{"formula": "α-cristobalite SiO2(101) with 4.9 single silanols per nm²", "case": "band of the Si-O stretch of OH bonded to Si (mixed with the motion of the slab's own bonds; 3 modes per cell) at the reacting site before the step Hf-O-H* + ZnEt2 → Hf-O-ZnEt* + C2H6 (earlier: HfCl4 binds at O-H and loses Cl as HCl, then H2O replaces the grafted group's Cl with OH, releasing HCl (three times)), 1.6 nm² cell", "xc": "DFT (PBEsol)", "remark": "not checked against measurements", "I_IR per cell (E ⊥ surface) [km/mol]": 77}